Calculated properties

When Ni3Se8 (space group R-3, #148) is calculated with r²SCAN, the worst-axis ρ0λ is 33.7 ×10⁻¹⁶ Ω m² and the transport spin polarization is 43 %.